DFT results

| compound | space group | system | functional | remark | CBM effective mass [m0] |
|---|---|---|---|---|---|
| Ba3CaMg4P4H4 | I4mm | - | DFT-r2SCAN | - | 0.54 |
| Sb₆STe₈ | Cm, No. 8 | - | r²SCAN+D3(BJ) | - | 0.31 |
| RbAg₂Cl₃ | Immm, No. 71 | - | DFT-PBEsol | - | 0.34 |
| SnAu₂F₈ | P1̄, No. 2 | freestanding sheet, 1 layer | HISS | doubtful | 2.59 |
| CdAt₂ | P3̄m1, No. 164 | - | DFT-PBEsol | doubtful | 0.86 |
| Hf₂SnS₆ | P3̄1m, No. 162 | freestanding sheet, 2 layers | optB88-vdW | - | 0.39 |
| CsClF₂ | Pnnm, No. 58 | - | DFT (LDA) | doubtful | 2.51 |
| BaSrMgH₆ | P3m1, No. 156 | - | DFT (LDA) | - | 0.39 |
| AgZnPS4 | I-4 | - | LMBJ | - | 2.06 |
| Ga2Al2PSbAs2 | Pm | - | WC | - | 0.15 |
| Cs₂Rb₂AgAu₃S₂Se₂ | P1, No. 1 | - | DFT-PBEsol | doubtful: it relaxed to a cell whose proportions differ from the given one's by over 8% | 0.31 |
| Sn₂PtSe₆ | R3̄, No. 148 | - | rev-vdW-DF2 | doubtful: two programs disagree under rev-vdW-DF2 | 0.59 |
| Cd₂SiGeP₄ | I4̄, No. 82 | - | GLLB-SC | - | 0.26 |
| Ga₂TeSe | C2/m, No. 12 | freestanding sheet, 3 layers | HSE06+D3(BJ) | doubtful | 0.21 |
| TiSiO₄ | I4₁md, No. 109 | - | LDA+U | - | 2.04 |
| MgZn₃Se₃Te | R3m, No. 160 | - | DFT-r2SCAN | - | 0.15 |
| CrPS₃Te | C2/m, No. 12 | freestanding sheet, 2 layers | DFT (LDA) | - | 0.53 |
| Cu₄Bi₄Hf₂O₈Se₃S | Amm2, No. 38 | - | DFT-r2SCAN | - | 0.23 |
| Cs2PoCl2Br4 | I4/mmm | - | DFT-HSE06 | - | 0.56 |
| γ-Sn₃N₄ | - | - | AM05 | - | 0.10 |
| tetragonal BiOCl | P4/nmm, No. 129 | freestanding sheet, 1 layer | rSCAN | - | 0.29 |
| BaRa₃F₈ | Pm3̄m, No. 221 | - | HISS | - | 0.46 |
| B₄PAsSb₂ | R3m, No. 160 | - | DFT-PBEsol | doubtful | 0.31 |
| HfZrTiSiO8 | I-4 | - | DFT-PBEsol | - | 2.33 |
| PbAt2 | P63mc | sheet, 4 layers | DFT (LDA) | - | 0.16 |
| Sr2Ga2TaNbO10 | P-1 | - | DFT (LDA) | - | 0.87 |
| WMoS₃Te | Pm, No. 6 | - | r²SCAN+rVV10 | - | 0.63 |
| Al₄Se₃SCl₄ | P3m1, No. 156 | - | rev-vdW-DF2 | - | 0.27 |
| HfSn₄S₉Se | Cm, No. 8 | - | HSE06+D3(BJ) | doubtful | 0.78 |
| Li2CdSiTe2Se2 | C2 | - | DFT-PBEsol | - | 0.17 |
| Y₂ScAlO₆ | R3̄, No. 148 | - | N12 | - | 1.02 |
| KSbSSe | Cm, No. 8 | - | DFT-r2SCAN | - | 0.24 |